YNbO4 (space group I41/amd)
functional: DFT (PBEsol)
elastic stiffness c13: 85.15 GPa
elastic stiffness c33: 269.2 GPa
elastic stiffness c44: 30.62 GPa
Poisson's ratio (Voigt–Reuss–Hill average): 0.358
polycrystalline longitudinal sound velocity: 6.370 km s⁻¹
polycrystalline transverse sound velocity: 2.999 km s⁻¹

MgPb₂S₃ (space group Immm, no. 71)
functional: DFT (PBEsol)
conduction-band effective mass: 0.24 mₑ

Pd₂AuCu (space group P4/mmm, no. 123)
functional: r2SCAN meta-GGA
lowest zone-centre optic mode frequency (negative when imaginary): 111.4 1/cm

silver hexafluoroantimonate (space group R3̄, no. 148), at 6 GPa
functional: HSE06 hybrid DFT
theoretical lowest direct band-gap energy E_dir: 3.889 eV

YScTa (space group I4mm, no. 107)
functional: DFT (PBEsol)
elastic-constant Debye temperature TD: 231.0 K

ZrTaIrSi₂ (space group F222, no. 22)
functional: DFT (PBEsol)
lattice parameter a: 5.543 Å
b-axis length: 5.549 Å
unit-cell parameter c: 10.66 Å
ρ: 10.55 g/cm3
average distance from each atom to its closest neighbor: 2.497 Å
mean bond length at the Ir site for 8-fold coordination: 2.632 Å

In₅PSb₄ (space group R3m, no. 160), -1.5% biaxial strain in the (0001) plane
functional: DFT (PBEsol)
average DOS within approximately ±0.2 eV of the Fermi level: 0.042 states/eV per atom
energy relative to the unstrained structure: 4.393 meV per atom
avg. in-plane stress (+ = tension): -1.464 GPa

PdNiSi₂ (space group Cm, no. 8)
functional: optB88-vdW
remark: doubtful: it includes the strain energy of another functional's geometry
formation energy from the elements: -0.20 eV/atom